Calculated properties

We ran MN15-L on the Rh_Pt defect in Pt2Si3 (space group P63/mmc) (6.25% Rh doping) and found that its electronic density of states near the Fermi level (within about 0.4 eV) is 0.251 states/eV per atom.
We ran DFT-r2SCAN on the P_S defect (site 1 of 7) in Mg2Zn6S7Se (space group Pm) (1 out of 14) (remark: doubtful) and found that its M_tot per cell is 0.333 μ_B and its largest single-site spin moment (m_max) is 0.137 μ_B.
When the Cl_F defect in Cs2CaMnF6 (space group Fm-3m) (1 out of 18) is calculated with DFT (LDA), the M_tot per cell is 15 μ_B and the largest single-site spin moment (m_max) is 4.870 μ_B.
When the (100) surface of Au6Cu3Ga2 (space group P-1) (d_slab = 4.6 Å) is calculated with DFT-PBEsol, the surface energy is 1.12 J/m².
We ran DFT-HSE06 on W substituting for Mo in V5MoFe2 (space group I4/mmm) (1 in 4) and found that its electronic density of states near the Fermi level (within about 0.4 eV) is 0.407 states/eV per atom.
We ran PET-MAD-S 1.6 (machine-learned potential) on the Sb_As defect in Cu3AsTe4 (space group Pmn21) (1 out of 4) and found that its substitutional energy is -0.05 eV.
When the (100) surface of BaPt2Zn2 (space group I4/mmm) (d_slab = 4.3 Å) is calculated with DFT-HSE06, the electronic density of states near the Fermi level (within about 0.2 eV) is 0.384 states/eV per atom.
We ran DFT-r2SCAN on the Pb_Al defect (next to 9 Al and 3 Cr) in CrAl5 (space group C2/c) (1 out of 30) (remark: doubtful) and found that its substitutional energy is 2.06 eV.
When Mg2AsP7 (space group P1) is calculated with DFT-PBEsol, the formation enthalpy is -0.30 eV/atom.
We ran r2SCAN+SOC on the (11-20) surface of Rh2Zn4GeSi (space group P-6m2) (d_slab = 8.1 Å) (remark: doubtful: it includes the strain energy of another functional's geometry) and found that its surface energy is 1.29 J/m².
When the (110) surface of MgTaIr2 (space group P4/mmm) (d_slab = 6.3 Å) is calculated with DFT-r2SCAN, the calculated energy gap is 0.00 eV.
We ran DFT-HSE06 on the (100) surface of RaBe2P2 (space group I4/mmm) (d_slab = 7.5 Å) and found that its average nearest-neighbor distance is 2.386 Å, its slab thickness d between the centres of the outermost atoms is 5.908 Å and its shortest interatomic distance d_min is 2.114 Å.
When the Al_Pt defect (6-fold site) in CaCu5-type SrPt5 (1 out of 30) is calculated with r2SCAN+rVV10, the electronic density of states near the Fermi level (within about 0.4 eV) is 0.624 states/eV per atom.
We ran rVV10 on the P_S defect in tin disulfide (space group C2/m) (1 out of 24) and found that its M_tot per cell is 1 μ_B and its largest single-site spin moment (m_max) is 0.512 μ_B.
When B4AsP3 (space group P-43m) is calculated with GFN1-xTB (tight binding), the incompressibility is 159 GPa.
When RuRhPtAl3 (space group Amm2) is calculated with DFT-PBEsol, the electronic density of states near the Fermi level (within about 0.2 eV) is 0.220 states/eV per atom, the G_Hill is 112.8 GPa, the polycrystalline Young's modulus (Hill) is 288.1 GPa, the Poisson's ratio from the Hill-averaged bulk and shear moduli is 0.277, the vL (polycrystal) is 6.077 km/s and the speed of sound (shear waves, polycrystal) is 3.375 km/s.